| Crystal | Space group | Theory | Volume per atom [Å³ per atom] |
|---|---|---|---|
| Al1 Mg2 Na1 Te4 | I-4, #82 | HSEsol | 33.4 |